First-principles data

r2SCAN+D3(BJ) predicts that In₂TeSe (space group P3m1, #156) has a hole eff. mass (directional harmonic avg.) of 0.169 mₑ, a Voigt–Reuss–Hill shear modulus of 14.31 GPa, an E_VRH of 35.99 GPa, an elastic stiffness coefficient c11 of 61.38 GPa and an elastic stiffness coefficient c12 of 19.45 GPa.

rev-vdW-DF2 gives Hg₃Bi₂S₂Cl₈ (space group C2/m, #12) ((100) plane strained biaxially by +0.8%) (remark: doubtful) a hole eff. mass (directional harmonic avg.) of 3.142 mₑ.

mBJ predicts that ZrP₂O₆F₂ (space group P3̄m1, #164) (remark: doubtful) has a hole eff. mass (directional harmonic avg.) of 2.946 mₑ.

rVV10 gives C12H12Cl4N2Ni (space group P-1) (remark: doubtful) a hole eff. mass (directional harmonic avg.) of 3.545 mₑ.

PBEsol gives Al₂PAs (space group R3m, #160) (remark: doubtful: it relaxed to a cell whose proportions differ from the given one's by over 8%) a hole eff. mass (directional harmonic avg.) of 0.283 mₑ, a Voigt–Reuss–Hill shear modulus of 42.47 GPa, an E_VRH of 108.1 GPa, an elastic stiffness coefficient c11 of 144.2 GPa and an elastic stiffness coefficient c12 of 51.23 GPa.

PBEsol gives Mg3Zn3S2Se4 (space group Cm) a hole eff. mass (directional harmonic avg.) of 0.465 mₑ.

r2SCAN+D4 gives Ag₃CuS₂ (space group I4₁/a, #88) (remark: doubtful) a hole eff. mass (directional harmonic avg.) of 0.737 mₑ.

LDA predicts that Mg₄SSe₃ (space group Pmm2, #25) (remark: doubtful) has a hole eff. mass (directional harmonic avg.) of 0.848 mₑ.

r2SCAN+rVV10 predicts that Hf₄Se₂TeS₅ (space group Cm, #8) has a hole eff. mass (directional harmonic avg.) of 0.314 mₑ, a Voigt–Reuss–Hill shear modulus of 23.26 GPa, an E_VRH of 56.55 GPa and a ν_H of 0.216.

HSE06 gives NaBa4Ta3O12 (space group Im-3m) (remark: doubtful) a hole eff. mass (directional harmonic avg.) of 0.975 mₑ.

r²SCAN predicts that InGa₆As₇ (space group R3m, #160) has a hole eff. mass (directional harmonic avg.) of 0.143 mₑ.

PBEsol gives Rb₄Te₃Se (space group Pm, #6) ((001) plane strained biaxially by -1.5%) a hole eff. mass (directional harmonic avg.) of 0.561 mₑ, an energy relative to the unstrained structure of 1.630 meV per atom and a mean in-plane normal stress in the tension-positive convention of -0.479 GPa.

PBEsol gives LiAgSn₂Te₂F₂ (space group P4̄m2, #115) a hole eff. mass (directional harmonic avg.) of 0.576 mₑ.

MS1 predicts that Mg2AgAuSe4 (space group Cmmm) (remark: doubtful: the gap is so narrow that the bands may be inverted) has a hole eff. mass (directional harmonic avg.) of 0.534 mₑ.

PBEsol predicts that Sr₄TaNbN₂O₆ (space group Amm2, #38) (remark: doubtful) has a hole eff. mass (directional harmonic avg.) of 0.469 mₑ.

HSE06+D3 gives CCl₃F₃Ge (space group C2/m, #12) (remark: doubtful) a hole eff. mass (directional harmonic avg.) of 4.590 mₑ.